First-principles data

We ran DFT-LDA on a rocksalt MgO/BeO (111) superlattice (layers 3 and 1 cation planes thick, unstressed C2/m cell, pseudo-cubic axes ordered a ≤ b ≤ c, one domain at 0 K, strain held fixed) (remark: not checked against measurements; the rock-salt cell is probably only metastable; r2SCAN+rVV10 misses the rise in permittivity seen in real (Be,Mg)O films) and found that its lowest principal static dielectric constant is 8.41, its middle eigenvalue of the static dielectric tensor is 11.0 and its static dielectric constant κ along the highest-permittivity principal axis is 12.4.
When perovskite-phase BaTiO3 with Zr occupying 5 of the Ti sites in 8 formula units (one quasi-random cell, stress-free, space group Pm, pseudocubic axes a ≤ b ≤ c, single domain at 0 K and fixed strain) is calculated with DFT-LDA (remark: the same calculation in r2SCAN+rVV10 missed its lab check; functionals give different space groups; the cell is polar, so this may be a frozen ferroelectric's response), the lowest principal static dielectric constant is 57.8, the middle eigenvalue of the static dielectric tensor is 64.4 and the static dielectric constant κ along the highest-permittivity principal axis is 83.1.
We ran DFT (PBEsol) on perovskite SrHfO3 with 1 Nb for Hf and 1 N for O in 8 formula units (lowest arrangement found, stress-free, space group P1, pseudocubic axes a ≤ b ≤ c, single domain at 0 K and fixed strain) (remark: the same calculation in r2SCAN+rVV10 missed its lab check; the cell is polar, so this may be a frozen ferroelectric's response) and found that its lowest principal static dielectric constant is 29.5, its middle eigenvalue of the static dielectric tensor is 34.8 and its static dielectric constant κ along the highest-permittivity principal axis is 37.4.
When perovskite-phase BaTiO3 ((111) film at +2% biaxial strain, space group Cm, pseudocubic axes a ≤ b ≤ c, single domain at 0 K and fixed strain) is calculated with DFT-LDA (remark: the same calculation in r2SCAN+rVV10 missed its lab check; the cell is polar, so this may be a frozen ferroelectric's response), the lowest principal static dielectric constant is 30.6, the middle eigenvalue of the static dielectric tensor is 50.5 and the static dielectric constant κ along the highest-permittivity principal axis is 63.6.